{"compound": "Nb4C3", "space_group": "R-3m", "method": "PET-OMAD-S (machine-learned potential)", "E_f [eV per atom]": -0.59}
{"compound": "YBiSSe2", "space_group": "R3m", "method": "PBE+D3(BJ)", "E_f [eV per atom]": -1.23}
{"compound": "Cs4SnTe3S", "space_group": "R3m", "method": "PET-OMAD-S (machine-learned potential)", "E_f [eV per atom]": -0.86}
{"compound": "AlGaZnO4", "space_group": "Imma", "method": "MACE-MPA-0+D3(BJ) (machine-learned potential)", "E_f [eV per atom]": -2.41}
{"compound": "WMoTi2Ge4Si4", "space_group": "C2", "method": "DFT (PBEsol)", "E_f [eV per atom]": -0.41}
{"compound": "CsCl-type FeCo", "method": "DFT (PBEsol)", "remark": "doubtful: it includes the strain energy of another functional's geometry", "E_f [eV per atom]": 0.00}
{"compound": "PtAg3", "space_group": "Pm-3m", "method": "SevenNet-l3i5 (machine-learned potential)", "E_f [eV per atom]": 0.01}
{"compound": "Ga2NaKTe4", "space_group": "I422", "method": "rev-vdW-DF2", "E_f [eV per atom]": -0.63}
{"compound": "Sn2GeTe3Se3", "system": "free-standing 2D crystal", "method": "PBE+D3(BJ)", "remark": "doubtful: it includes the strain energy of another functional's geometry", "E_f [eV per atom]": -0.03}
{"compound": "MoTiN2", "space_group": "P-6m2", "method": "r2SCAN meta-GGA", "E_f [eV per atom]": -1.20}
{"compound": "Ga2TeSe", "space_group": "R3m", "method": "DFT-LDA", "E_f [eV per atom]": -0.42}
{"compound": "GaIn3N4", "space_group": "P-43m", "method": "DFT (PBE)", "E_f [eV per atom]": 0.02}
{"compound": "Si2CGe", "space_group": "R3m", "method": "PET-OMat-S (machine-learned potential)", "E_f [eV per atom]": 0.36}
{"compound": "SnCuAg2", "space_group": "Pm", "method": "MACE-MPA-0 (machine-learned potential)", "E_f [eV per atom]": 0.04}
{"compound": "Al6AsPN4", "space_group": "Cm", "method": "MACE-MPA-0 (machine-learned potential)", "E_f [eV per atom]": -1.00}
{"compound": "Ga6InSb7", "space_group": "Imm2", "method": "MACE-MPA-0 (machine-learned potential)", "E_f [eV per atom]": -0.15}
{"compound": "CuNiY2Mg", "space_group": "Cmmm", "method": "PET-OMat-S (machine-learned potential)", "E_f [eV per atom]": -0.34}
{"compound": "Cd2Ti3O8", "space_group": "R-3m", "method": "RPBE", "remark": "doubtful: it includes the strain energy of another functional's geometry", "E_f [eV per atom]": -2.20}
{"compound": "β-indium monoselenide", "system": "free-standing 2D crystal, 1 layer", "method": "MACE-MPA-0+D3(BJ) (machine-learned potential)", "E_f [eV per atom]": -0.44}
{"compound": "Zn2HfSr", "space_group": "P4/mmm", "method": "DFT (PBE)", "E_f [eV per atom]": -0.09}
{"compound": "Al3GaPBi2Sb", "space_group": "Cm", "method": "PET-MAD-S 1.6 (machine-learned potential)", "E_f [eV per atom]": -0.18}
{"compound": "Td-tungsten ditelluride", "method": "PET-OMAD-S (machine-learned potential)", "remark": "doubtful: it includes the strain energy of another functional's geometry", "E_f [eV per atom]": -0.07, "expt.": "formation enthalpy = -38 kJ/mol (single crystal, 298.15 K, fluorine combustion calorimetry)"}
{"compound": "AuRuGe2", "space_group": "Pmn21", "method": "DFT (PBEsol)", "E_f [eV per atom]": -0.12}
{"compound": "NbWSe4", "space_group": "Cm", "system": "sheet, 1 layer", "method": "r²SCAN+D3(BJ)", "E_f [eV per atom]": -0.69}